trigonal Ba6NiZn in P-31c was studied in PET-OMat-S (machine-learned potential) (remark: without LO-TO splitting), where its top zone-centre optical mode equals 108 cm⁻¹. Within MACE-MPA-0 (machine-learned potential), tetragonal Pt5PdZn4 in P4/mmm (remark: without LO-TO splitting) is found to have a top zone-centre optical mode of 192 cm⁻¹.